Ca₅PdAu₄ (space group P4/mmm) / r²SCAN / absorption cross section per unit volume of a small sphere in water from 400 to 700 nm: 40 μm²/μm³ / absorption cross section per unit volume of a small sphere in water from 700 to 1350 nm: 5.8 μm²/μm³
K₂TlTe₂ (space group Ibam) / r2SCAN+rVV10 / absorption cross section per unit volume of a small sphere in water from 400 to 700 nm: 12 μm²/μm³ / absorption cross section per unit volume of a small sphere in water from 700 to 1350 nm: 3.0 μm²/μm³
Sr₂NiCu₃Sn₄ (space group P-4m2) / r²SCAN / absorption cross section per unit volume of a small sphere in water from 400 to 700 nm: 24 μm²/μm³ / absorption cross section per unit volume of a small sphere in water from 700 to 1350 nm: 5.7 μm²/μm³
Y₂PtAgAl₄ (space group Amm2) / r²SCAN / absorption cross section per unit volume of a small sphere in water from 400 to 700 nm: 15 μm²/μm³ / absorption cross section per unit volume of a small sphere in water from 700 to 1350 nm: 4.3 μm²/μm³
Hf₂TiNi₉ (space group P4/mmm) / r²SCAN / absorption cross section per unit volume of a small sphere in water from 400 to 700 nm: 7.6 μm²/μm³ / absorption cross section per unit volume of a small sphere in water from 700 to 1350 nm: 1.6 μm²/μm³
K₃CeF₈ (space group Pm-3m) / r²SCAN / absorption cross section per unit volume of a small sphere in water from 400 to 700 nm: 1.7 μm²/μm³ / absorption cross section per unit volume of a small sphere in water from 700 to 1350 nm: 0.79 μm²/μm³
Ag2In5 (space group I4/mmm) / r²SCAN / absorption cross section per unit volume of a small sphere in water from 400 to 700 nm: 4.4 μm²/μm³ / absorption cross section per unit volume of a small sphere in water from 700 to 1350 nm: 1.0 μm²/μm³
CeCuSi (space group P6₃/mmc) / r²SCAN / absorption cross section per unit volume of a small sphere in water from 400 to 700 nm: 19 μm²/μm³ / absorption cross section per unit volume of a small sphere in water from 700 to 1350 nm: 5.1 μm²/μm³
Zr6MoAu (space group I4/mmm) / r²SCAN / absorption cross section per unit volume of a small sphere in water from 400 to 700 nm: 13 μm²/μm³ / absorption cross section per unit volume of a small sphere in water from 700 to 1350 nm: 4.2 μm²/μm³
Hf₃Ru₄Ga (space group R-3m) / r²SCAN / absorption cross section per unit volume of a small sphere in water from 400 to 700 nm: 8.7 μm²/μm³ / absorption cross section per unit volume of a small sphere in water from 700 to 1350 nm: 3.8 μm²/μm³
Nb3Rh2Pt (space group P4/mmm) / r²SCAN / absorption cross section per unit volume of a small sphere in water from 400 to 700 nm: 11 μm²/μm³ / absorption cross section per unit volume of a small sphere in water from 700 to 1350 nm: 4.4 μm²/μm³
BaIrAuGa₂ (space group P4/mmm) / r²SCAN / absorption cross section per unit volume of a small sphere in water from 400 to 700 nm: 9.5 μm²/μm³ / absorption cross section per unit volume of a small sphere in water from 700 to 1350 nm: 2.7 μm²/μm³
La₆Mg₂₃Ru (space group Fm-3m) / r²SCAN / absorption cross section per unit volume of a small sphere in water from 400 to 700 nm: 16 μm²/μm³ / absorption cross section per unit volume of a small sphere in water from 700 to 1350 nm: 3.6 μm²/μm³
La₂Ir₄Sn₃Ge (space group P-4m2) / r²SCAN / absorption cross section per unit volume of a small sphere in water from 400 to 700 nm: 18 μm²/μm³ / absorption cross section per unit volume of a small sphere in water from 700 to 1350 nm: 5.8 μm²/μm³
Pd₈GeBi₂ (space group C2/m) / r²SCAN / absorption cross section per unit volume of a small sphere in water from 400 to 700 nm: 19 μm²/μm³ / absorption cross section per unit volume of a small sphere in water from 700 to 1350 nm: 4.6 μm²/μm³
Ca6In5Ga (space group Cmmm) / r²SCAN / absorption cross section per unit volume of a small sphere in water from 400 to 700 nm: 24 μm²/μm³ / absorption cross section per unit volume of a small sphere in water from 700 to 1350 nm: 5.9 μm²/μm³